First-principles data

Q: What does r2SCAN on HSE06 geometries give for F(O)-W(Hf) in HZO (HfZrO4) (space group Pc) (polar orthorhombic phase, Hf and Zr in alternate (001) planes, charge +1, spin 1, on the O site with 2 Hf and 1 Zr at a mean 2.11 Å, about C1 symmetry, nucleus: Zr with 7 O at 2.03 to 2.29 Å, 3.38 Å from the atom with the most spin) (remark: not checked against measurements)?
A: The quadrupole coupling eQVzz/h of ⁹¹Zr is 22.3 MHz.